First-principles data

optPBE-vdW predicts that AlGaInP4Sb (Pm) (remark: doubtful: the cell and its end members may not have kept one structure) has an enthalpy of mixing ΔH_mix from the Amm2 end members InGaAl2P4 and InGaSb2P4 of 64.13 meV atom⁻¹.